DFT results

LiTiP2O7 [P21], Ge_P (site 2 of 2), 1 in 8
functional: vdW-DF-C09
remark: doubtful: it includes the strain energy of another functional's geometry
substitution energy: 0.64 eV

V3B2 [P4/mbm], Br_B, 1 in 12
functional: DFT (PBEsol)
density of states within about 0.4 eV of the Fermi level: 0.401 states/eV per atom

MoVS4 [C2/m], 2D slab, 1 layer
functional: r²SCAN+D3(BJ)
formation energy: -0.95 eV per atom

Pd4Au3Sn (100) surface [I4/mmm], 6.3 Å film
functional: DFT (r2SCAN)
density of states within about 0.2 eV of the Fermi level: 0.324 states/eV per atom

Na9TaV2Te12 [P3m1]
functional: DFT (r2SCAN)
volume: 31.5 Å³ per atom

BaMn2Sn2 [I4/mmm]
functional: DFT (PBEsol)
lattice constant a: 4.605 Å
lattice constant c: 11.50 Å

Ba2HfO4 [I4/mmm], (001) surface, 13.3 Å film
functional: PBE0@PBE
electron affinity: 0.55 eV

Sc4BBi2 (001) surface [I4/mmm], 22.4 Å film
functional: DFT (r2SCAN)
surface energy: 0.53 J/m²